Calculated properties

rVV10 run on Ga₂Te₄S (#12) finished: modulus of rigidity (Hill average) = 13.42 GPa, E_VRH = 33.91 GPa, frequency of the highest optical mode at Γ in the computed cell = 234.1 cm^-1, ν_VRH = 0.263
MACE-MPA-0 (machine-learned potential) run on In₂Al₄N₃P₃ (#156) finished: modulus of rigidity (Hill average) = 39.97 GPa, E_VRH = 106.0 GPa, c11 = 153.8 GPa, c12 = 75.96 GPa, c13 = 67.76 GPa, c33 = 184.2 GPa
Stillinger-Weber (force field) run on ordered Cd₀.₂₅Hg₀.₂₅Zn₀.₅S (#38) finished: modulus of rigidity (Hill average) = 27.63 GPa, E_VRH = 73.92 GPa, ν_VRH = 0.338, polycrystalline longitudinal elastic wave velocity v_l = 4.595 km/s, transverse elastic wave velocity in the polycrystal = 2.275 km/s, Debye temperature derived from elastic moduli = 270.3 K
PBEsol run on Be₄IrGa (#216) finished: modulus of rigidity (Hill average) = 138.1 GPa, E_VRH = 333.5 GPa, c11 = 395.0 GPa, c12 = 87.35 GPa, c44 = 128.6 GPa